| Crystal | System | Functional | Remark | ΔE_onset (O K-edge XAS, relative to the same atom without the defect) [eV] | ΔE_centroid (O K-edge XAS, relative to the same atom without the defect) [eV] |
|---|---|---|---|---|---|
| InGaZnO4 in the amorphous phase | O atom (neighbours Ga at 1.87 Å (which has 4 O), Ga at 1.92 Å (4 O), In at 2.11 Å (5 O); 2.56 Å from the defect) at an O vacancy (charge +2; the missing O was bonded to 2 In and 2 Ga; nearest metals Ga at 2.2 Å, In at 2.3 Å, Ga at 2.3 Å, In at 2.7 Å and Zn at 3.0 Å) | LAK with a full core hole on r2SCAN geometries | such values missed their lab check; a learned potential made the glass; includes a lasting rearrangement of the glass | -0.25 | -0.08 |
| amorphous phase of In-Ga-Zn-O with 5:1:6 cation stoichiometry | O atom (neighbours Zn at 1.96 Å (which has 4 O), Ga at 1.99 Å (3 O), Zn at 2.00 Å (4 O), Zn at 2.09 Å (4 O); 3.05 Å from the defect) at an O vacancy (charge 0; the missing O was bonded to 1 In, 1 Ga and 1 Zn; nearest metals Ga at 1.5 Å, Zn at 1.7 Å, In at 2.4 Å, Zn at 3.2 Å and In at 3.7 Å) | r2SCAN with half a core hole | such values missed their lab check; a learned potential made the glass | -0.60 | -0.17 |
| amorphous In-Ga-Zn oxide (In:Ga:Zn = 10:1:1) | O atom (neighbours In at 2.11 Å (which has 5 O), In at 2.23 Å (4 O), In at 2.25 Å (5 O), In at 2.34 Å (5 O); 2.09 Å from the defect) at an O vacancy (charge +2; the missing O was bonded to 4 In; nearest metals In at 2.1 Å, In at 2.3 Å, In at 2.7 Å, In at 2.9 Å and In at 3.2 Å) | r2SCAN with a full core hole | such values missed their lab check; a learned potential made the glass | 0.20 | -0.05 |
| amorphous In-Zn-O with In:Zn = 1:1 | O atom (neighbours Zn at 2.04 Å (which has 4 O), Zn at 2.07 Å (4 O), In at 2.15 Å (5 O), In at 2.21 Å (6 O); 2.74 Å from the defect) at an O vacancy (charge 0; the missing O was bonded to 2 In and 2 Zn; nearest metals Zn at 1.6 Å, In at 2.0 Å, Zn at 2.1 Å, In at 2.3 Å and Zn at 3.4 Å) | LAK with a full core hole on r2SCAN geometries | such values missed their lab check; a learned potential made the glass; it may ionize in a larger cell | -0.36 | -0.17 |